Calculated properties

With CCSD(T)//ωB97X-D3(BJ), we obtain for Cd–F bond cleavage on electron attachment to gas-phase CdF giving F⁻ and neutral Cd (remark: not checked against measurements) a thermochemical reaction threshold ΔE(0 K) of -0.90 eV.

Calculations on the etch step (*Si)2(*SiCl)Si• + CF4(g) → (*Si)2(*SiCl)SiF + CF3(g) (the dangling bond taking F from CF4) on Cl/Si(100)-(2×1) with Cl-Si-Si-Cl dimers (1.18 nm² supercell) with r2SCAN+rVV10 yield a change in zero-point energy from the adsorbed reactant to the transition state of -0.07 eV, a zero-point energy correction to the TS energy with respect to the isolated reactants of -0.06 eV, a ΔZPE for reactant adsorption of 0.01 eV and a zero-point vibrational energy (ZPVE) correction to the reaction energy, with reactants and products at infinite separation of -0.05 eV.

With HISS, we obtain for V_O defect in the interface region of a-SiO2 on a-InGaZnO4, interface model 2 (5.4 Å into the amorphous SiO2 from interface 1, total charge 0, reaction: Si-Si + HCl → Si-Cl + H-Si) (remark: one path at one site in one model; may include a change elsewhere in the stack; not checked against measurements) an activation barrier in the forward direction of 1.87 eV, an E_TS − E_FS of 1.58 eV and a ΔE_rxn of 0.28 eV.

Calculations on decomposition of adsorbed CH2NH2 to adsorbed CH2 and adsorbed NH2 on Co/Si-terminated CoSi(100) with optB88-vdW//rev-vdW-DF2 (remark: not checked against measurements) yield a reaction energy for separately adsorbed reactants and products of -0.34 eV.

With DFT (r2SCAN), we obtain for arsenic replacing silicon adjacent to a vacant carbon site in 4H-SiC (C(h) and Si(h) sites, M = 1 μB (q = +2) and 0 μB (q = +1)) (remark: such barriers missed their lab check, and real ones can be far lower) an activation barrier for capture of an electron at charge +2, Marcus model of 1.68 eV, a classical hole-capture energy barrier from the crossing of the configuration-coordinate curves, initial charge +1 of 0.01 eV and a hole capture barrier from Marcus theory (initial charge state +1) of 0.01 eV.

Calculations on Hf4NiP (P4/mcc) (r2SCAN structure) with LAK + Boltzmann transport with a constant mean free path (remark: the same calculation in r2SCAN missed its lab check) yield an effective carrier density derived from the magnitude of the averaged Hall coefficient at 295 K of 1.93 ×10²² cm⁻³ and a 295 K Hall mobility per nm of MFP of 1.78 cm²/(V s).

With rev-vdW-DF2, we obtain for CH3CH2C(ads) → CH3CHC(ads) + H(ads) on the Rh(211) surface (remark: this method missed its lab check) a forward activation barrier from the adsorbed reactant of 0.59 eV.

Calculations on fcc Cu(110) with one adsorbed Cl atom per cell (108 Å² surface cell) with LAK + Boltzmann transport (remark: the same calculation in r2SCAN missed its lab check) yield a 1 - p (0 for a specular surface) of 0.192, a Δρ·d per surface, thick-film limit, averaged over current directions of 2.53 μΩ cm nm, a Δρ·d per surface, thick-film limit, I ∥ [1-10] of 1.72 μΩ cm nm, a Δρ·d per surface, thick-film limit, I ∥ [001] of 3.34 μΩ cm nm, a diffuse scattering cross-section per defect, σ_diff of 8.8 Å² and a rise in ρd above the clean-surface value, normalised to one defect per nm² of 1.16 μΩ cm nm.

Calculations on monoclinic (P21/c) ZrO2 with Al on 6.25% of the cation sites, Ga on 6.25% of the cation sites and compensating vacancies on 3.12% of the O sites (stress-free, one quasi-random Zr28Al2Ga2O62 cell) with DFT (r2SCAN) (remark: not checked against measurements) yield a one third of the trace of the optical dielectric tensor of 4.66.

With DFT-PBEsol, we obtain for a periodically repeated stack of (100)-oriented TiO2 and ZrO2 layers on a common anatase lattice (2 and 1 cation planes in turn, stress-free, space group C2/m, the ideal anatase cell's axes, single domain at 0 K and fixed strain) (remark: the same calculation in r2SCAN+rVV10 missed its lab check) a dielectric constant κ normal to the layers, averaged over the field range ±1 MV/cm of 55.8, an induced dipole moment per unit volume perpendicular to the layers at 1 MV/cm of 4.86 μC/cm2 and a dielectric energy density under a field of 1 MV/cm applied normal to the layers of 2.39 J/cm³.

With DFT (r2SCAN), we obtain for an In atom (bonded to 5 O; to 6 O without the defect; 3.68 Å from the defect) at an O vacancy holding one H (charge -1; as H on metal; the missing O was bonded to 2 In and 2 Zn; nearest metals Zn at 1.9 Å, In at 2.0 Å, In at 2.5 Å, Zn at 2.8 Å and In at 3.5 Å) in non-crystalline InGaZnO4 formed by cooling at 270 kelvin per picosecond (remark: such values missed their lab check, which had only other elements; a learned potential made the glass; metals trap two of the electrons, and in HSE06 such forms are almost never as stable as charge +1; includes a lasting rearrangement of the glass; the sign means little, as η is near 1) a ¹¹⁵In NMR quadrupolar coupling parameter C_Q of 204 MHz and an EFG asymmetry parameter η of 0.93.

With PBEsol + a Boltzmann-Landauer line model, we obtain for a polycrystalline C54 TiSi2 interconnect line with a 2 nm nonconducting liner (AR = 2 (depth/width), T = 295 K, fully diffuse walls (p = 0), grain size equal to line width) (remark: not checked against measurements; some of the line model's inputs missed their lab checks) a resistance per length, 10 nm wide trench of 5410 Ω/μm, a resistance per length, 15 nm wide trench of 1200 Ω/μm, a resistance per length, 20 nm wide trench of 474 Ω/μm and a resistance per length, 50 nm wide trench of 37.5 Ω/μm.

With ωB97M-V//r2SCAN+rVV10, we obtain for H2S on GaN(10-10) with each top-layer Ga capped by one F and each top-layer N by one H (coverage 1.01 × 10¹⁴ cm⁻², molecular state) (remark: not checked against measurements) a ΔE_ads (negative means binding) of -0.52 eV.

Calculations on the reaction Mg(CF3)Cl(g) + e⁻ → Mg(CF3)⁺(g) + Cl⁻(g) + e⁻ with B2GP-PLYP-D3(BJ)//ωB97X-D3(BJ) (remark: not checked against measurements) yield a thermochemical reaction threshold ΔE(0 K) of 8.71 eV.

Calculations on interstitial germanium in Ge-I (at the measured lattice, charge +1, spin 1/2, about Cs symmetry, nucleus: Ge with 4 Ge at 2.41 to 2.55 Å, part of the defect and with the most spin) with r2SCAN on HSE06 geometries (remark: this charge is never the stable one) yield an integrated spin magnetization in the atom's Voronoi volume of 0.380 electrons.

Calculations on gaseous MgH(vinyl) (name: hydrido(vinyl)magnesium) with binary-encounter-Bethe (BEB) theory on Hartree-Fock orbitals with an ωB97M-V threshold (remark: not checked against measurements) yield a peak electron-impact total ionization cross section (TICS) of 8.66 Å² and an electron energy at the ionization cross section maximum of 60 eV.